Computed values

CrRuRhSi [F-43m] by r²SCAN → volume 13.0 Å³ per atom